First-principles data

r2SCAN run on LuZn2 (space group Imma), (001) surface, ending in 2 Zn over Lu finished: isotropic surface stress f (tensile positive) = 0.5 N/m